GGA-PBEsol run on W2Ru3Al3 intermetallic (space group Amm2, no. 38) (remark: doubtful) finished: electrical resistivity at 300 K = 111 μΩ cm
MACE-MPA-0 (machine-learned potential) run on NbCuZn intermetallic (space group Cmcm, no. 63) finished: min. optical phonon freq. at Γ (imag. as negative) = 59.23 1/cm
GGA-PBEsol run on RuRh2Pt (space group I-4m2), +1% uniaxial strain along [001] finished: min. optical phonon freq. at Γ (imag. as negative) = 161.0 1/cm
GGA-PBEsol run on YZn3Ga4 intermetallic (space group P4/mmm, no. 123) finished: mean density of states in a window of roughly ±0.2 eV centred on EF = 0.177 states/eV per atom
r²SCAN run on BaMg3Te4 (space group P63/mmc) finished: hole conductivity effective mass (directional harmonic mean) = 0.319 m₀
GGA-PBEsol run on TiIr2In intermetallic (space group P4/mmm, no. 123) finished: orientation-averaged ρλ product = 14.44 10⁻¹⁶ Ω m², ρλ perpendicular to the c-axis = 44.59 10⁻¹⁶ Ω m², ρ0λ along c = 6.138 10⁻¹⁶ Ω m², Poisson's ratio (Hill) = 0.322, longitudinal sound velocity vl (polycrystalline) = 4.911 km/s, transverse wave speed cT in a polycrystalline solid = 2.517 km/s
BLYP run on Ga4AlPSb4 (space group R3m, no. 160) (remark: doubtful: it includes the strain energy of another functional's geometry) finished: heat of formation = -0.2 eV atom⁻¹
CAM-B3LYP run on Cd4Hg2Se2TeS3 (space group C2, no. 5) finished: calculated direct band gap = 3.470 eV
r²SCAN run on GdCuOSe (space group P4/nmm, no. 129) finished: min. optical phonon freq. at Γ (imag. as negative) = 55.27 1/cm
HSE03 run on Al5N2PAs2 (space group R3m, no. 160) finished: calculated band gap = 0.0 eV
GGA-PBEsol run on calcium zinc sulfide (CaZn3S4) (space group Amm2, no. 38) (remark: without LO-TO splitting) finished: ω_max(Γ) = 341 1/cm
HSE12 run on Ge4Si3C (space group P3m1, no. 156) finished: mean atomic volume = 19 Å³ per atom